crystal & space group & system & functional & remark & result & measured \\
\hline
Ba3Ag2 & R-3 & Cs substituting for Ba (14-fold site), 1 in 18 & DFT-r2SCAN & - & energy of substitution 0.7 eV & - \\
trigonal barium nitride hydride (Ba$_{2}$NH) & P$\bar{3}$m1 & (11$\bar{2}$0) surface, 7.7 Å film & DFT (LDA) & - & computed lowest direct band-gap energy E$_{dir}$ 0.846 eV & - \\
CaMnIrO4 & P2/m & - & vdW-DF-cx & - & DOS within ~0.4 eV of E$_{F}$ 0.267 states/eV per atom; DOS spin polarization near E$_{F}$ 83.48 %; largest atomic spin magnetic moment 3.571 μ_B & - \\
orthorhombic YIn$_{2}$Sc$_{3}$Pd$_{6}$ & Immm & - & DFT-r2SCAN & - & calculated density 8.319 g/cm^3; mean distance to the closest neighbouring atom 2.820 Å; lattice parameter a 4.706 Å; unit cell dimension b 6.582 Å; unit cell dimension c 14.07 Å; mean interatomic distance between indium and its 8 nearest neighbouring atoms 2.883 Å & - \\
RuZn2Si & P63/mmc & (10-10) surface, 3.4 Å film & DFT-HSE06 & doubtful: it includes the strain energy of another functional's geometry & specific surface energy 1.6 J/m² & - \\
tetragonal WRu$_{3}$SiGe & I4/mmm & - & DFT-r2SCAN & - & DOS within ~0.4 eV of E$_{F}$ 0.417 states/eV per atom; WRu$_{3}$Si$_{2}$–WRu$_{3}$Ge$_{2}$ mixing energy (P4/mmm endmembers as reference) 16.92 meV/atom & - \\
trigonal HgAlSCl & P3m1 & (11$\bar{2}$0) surface, 5.4 Å film & HISS+SOC & - & computed E$_{gap}$ 3.4 eV & - \\
orthorhombic ordered Sn$_{0.6}$Si$_{0.3}$Ge$_{0.1}$ & Imm2 & - & DFT-PBEsol & - & enthalpy of formation 0.1 eV atom⁻¹ & - \\
monoclinic Sc$_{2}$In$_{3}$GaN$_{6}$ & C2/m & - & DFT-r2SCAN & doubtful & hole effective mass (harmonic mean over directions) 0.478 m_0 & - \\
Cd6ZnS2Se5 & R3m & Ga substituting for Cd (site 1 of 6), 1 in 24 & DFT-HSE06 & - & computed largest eigenvalue gap in the neighborhood of the Fermi level 1.132 eV; computed HOMO-LUMO gap 0.000 eV & - \\
tetragonal TiIrRh$_{2}$ & P4/mmm & - & DFT-r2SCAN & - & DOS within ~0.4 eV of E$_{F}$ 0.795 states/eV per atom & - \\
cesium bromide (CsBr) & - & (10$\bar{1}$0) thin film, about 13 Å thick, with Tl for the outermost Cs & GW (G0W0@r²SCAN) & - & computed E$_{gap}$ 6.1 eV & - \\
enargite-type Cu$_{3}$SbS$_{4}$ & - & I$_{\mathrm{S}}$ center (site 3 of 3), 1 in 16 & DFT-r2SCAN & - & lattice parameter a 7.622 Å; unit cell dimension b 6.594 Å; unit cell dimension c 6.337 Å; ⟨d$_{NN}$⟩ (dopant site, 4-fold coordination) 2.838 Å; volumetric strain based on volume per atom 2.876 % & - \\
Ta$_{8}$Zn & - & (110) thin film, about 14 Å thick, with Ti for the outermost Ta & DFT-HSE06 & - & DOS within ~0.2 eV of E$_{F}$ 0.554 states/eV per atom; DOS spin polarization near E$_{F}$ -0.34 %; largest atomic spin magnetic moment 1.404 μ_B & - \\
Au2Al & - & (001) film, about 11 Å thick, with Ag for the outermost Au & DFT-HSE06 & - & work function Φ 3.9 eV & - \\
YOs2Si2 & I4/mmm & (100) surface, 6.2 Å film & DFT-HSE06 & - & DOS within ~0.2 eV of E$_{F}$ 0.471 states/eV per atom & - \\
Co2SnGe & P21/c & - & DFT-PBEsol & - & closest atom–atom distance 2.304 Å & - \\
RhGeTe & Pbca & (010) surface, 9.6 Å film & DFT-PBEsol & - & computed E$_{gap}$ 0.0 eV & - \\
hexagonal Nb$_{3}$MoN$_{4}$ & P$\bar{6}$m2 & B$_{\mathrm{N}}$ center (next to 6 Nb), 1 in 16 & DFT-r2SCAN & - & lattice parameter a 2.965 Å; unit cell dimension c 11.11 Å; ⟨d$_{NN}$⟩ (dopant site, 6-fold coordination) 2.202 Å; volumetric strain based on volume per atom 0.652 % & - \\
tetragonal FeBi$_{2}$O$_{6}$ & P4$_{2}$/mnm & - & PBEsol+DMFT & - & largest long-lived d-shell local moment in the paramagnetic state 4.602 μ_B; largest instantaneous d-electron local moment 4.647 μ_B & - \\
triclinic In$_{3}$Ga$_{2}$AlAs$_{6}$ & P1 & Si$_{\mathrm{As}}$ center (site 1 of 3), 1 in 18 & DFT-HSE06 & - & computed largest eigenvalue gap in the neighborhood of the Fermi level 0.788 eV; computed HOMO-LUMO gap 0.000 eV & - \\
orthorhombic La$_{4}$PtNi$_{2}$Pd & Pmm2 & - & DFT-PBEsol & - & enthalpy of formation -0.6 eV atom⁻¹ & - \\
orthorhombic Co$_{3}$PdNi & Cmcm & - & DFT-r2SCAN & - & enthalpy of formation 0.0 eV atom⁻¹ & - \\
monoclinic indium oxide (In$_{2}$O$_{3}$) & C2/m & (001) surface, 13.2 Å film & DFT-r2SCAN & - & VBM depth below vacuum 6.7 eV & In2O3 (Ia-3): ionisation energy 8.15 eV \\